We ran SCAN on BaSrRu2O6 in No. 44 (remark: doubtful) and found that its formation energy is -2.02 eV per atom.

We ran MACE-MPA-0 (machine-learned potential) on HfZr4C4N in No. 139 and found that its formation energy is -1.09 eV per atom.